Calculated properties

Task: estimate the PBEsol ΔSCF on r2SCAN+rVV10 geometries result for a surface Ir atom (bonded to 9 Ir, and to F of the adsorbate; level with the adsorbate-free surface's top heavy atom; one of 2 alike) beside the adsorbed product of the step WF5* → WF4* + F* (earlier: WF6 dissociates at its bond to F) on pristine Ir(111) (surface concentration Γ = 0.98 nm⁻²) (remark: its lab check passed, but had no case like this; the product may have lower forms).
Answer: EB(Ir 4f7/2) (EF = 0, calibrated to one experimental line) 60.93 eV and ΔBE(Ir 4f7/2) vs. the substrate peak 0.13 eV